Calculated properties

Calculations on a Ga dopant on a Zn site in ZnBr₂ [I4̄2d] (1 of 10 replaced) with PBEsol yield a net magnetic moment of the simulation cell (spin only) of 1 μ_B and a maximum site-projected spin moment of 0.258 μ_B.
With HSE06, we obtain for a Se dopant on a Ni site in wolframite-type NiMoO₄ (1 of 4 replaced) (remark: not the ground state) a calculated gap between the highest occupied and lowest unoccupied levels of 1.419 eV, a net magnetic moment of the simulation cell (spin only) of 4 μ_B and a maximum site-projected spin moment of 1.746 μ_B.